* 2H-CuYO2, +2.4% biaxial strain in (10-10), no Poisson relaxation: r2SCAN strain energy per atom 16.58 meV/atom, avg. in-plane stress (+ = tension) 7.136 GPa
* SrPtPb [P213], +1.5% biaxial strain in the (001) plane: r2SCAN DOS within ~0.4 eV of E_F 0.479 states/eV per atom, strain energy per atom 2.701 meV/atom, avg. in-plane stress (+ = tension) 0.972 GPa
* orthorhombic YGeNO2 [No. 74]: PBEsol V/N 11 Å³ per atom
* monoclinic SnMg3Si2O8 [No. 12]: BEEF-vdW (remark: doubtful: it includes the strain energy of another functional's geometry) ΔH_f -2.5 eV per atom
* orthorhombic InSn2Ni3 [No. 63]: BEEF-vdW DOS within ~0.4 eV of E_F 0.547 states/eV per atom
* orthorhombic cesium calcium iodide (CsCaI3) [No. 63]: PBEsol effective mass of electrons 0.63 m_e
* orthorhombic SnRh6Ti3Ge2 [No. 71]: HSE06 ΔH_f -1.0 eV per atom
* tetragonal CoLaSb [No. 109]: OFR2 V/N 23 Å³ per atom
* triclinic PdS6Br2 [No. 2], under uniaxial strain of +1% in the [001] direction: rev-vdW-DF2 V/N 23 Å³ per atom
* cubic AlFe2Hf [No. 225], under uniaxial strain of -2% in the [110] direction: PBEsol+SOC DOS within ~0.2 eV of E_F 1.026 states/eV per atom, maximum spin magnetic moment on a single atom 0.491 μ_B, largest absolute orbital contribution to an atom's magnetic moment 0.022 μ_B
* monoclinic Sc5SiSe4S [No. 12], -3% biaxial strain in (001), no Poisson relaxation: r2SCAN DOS within ~0.4 eV of E_F 0.217 states/eV per atom, strain energy per atom 25.81 meV/atom, avg. in-plane stress (+ = tension) -6.709 GPa
* orthorhombic NbTaO5 [No. 26]: HSE06 calculated direct gap E_g,dir 3.988 eV
* monoclinic Ni5Co [No. 10], (100) in-plane biaxial strain of +1%: SevenNet-l3i5 (machine-learned potential) V/N 11 Å³ per atom
* Ga2BPAs2 [Imm2], +2% biaxial strain in the (001) plane: TASK effective mass of electrons 0.29 m_e
* tetragonal CuPdTi4 [No. 123]: vdW-DF2 calculated bandgap energy 0.0 eV
* USn [R-3m]: HSE06 (remark: doubtful: it relaxed to a cell whose proportions differ from the given one's by over 8%) V/N 26 Å³ per atom